trigonal K3Sb2Cl9 (space group P321, no. 150) | r2SCAN | volume 32.3 Å³/atom
rhombohedral HfZr4O10 (space group R-3m, no. 166), pressurized to 10 GPa | r2SCAN | calculated band gap 4.02 eV
ilmenite-type MgSnO3 (space group R-3, no. 148), uniaxially strained by +1.5% along [0001] | HSE06 | calculated band gap 4.40 eV [measured: MgSnO3 (phase not stated): optical gap = 3.38 eV (film, direct allowed, spray-deposited from 1:1 Mg:Sn solution, annealed at 500 C, Tauc plot)]
hexagonal SiGe (space group P-6m2, no. 187), biaxially strained by +1.6% in the (10-10) plane | PBE | lattice constant c 13.27 Å | density 3.698 g/cm³ | mean distance to the nearest neighbour 2.433 Å | shortest distance from Si to its first shell of neighbours 2.409 Å | longest distance from Si to its first shell of neighbours 2.472 Å | strain normal to the (10-10) plane -0.777 %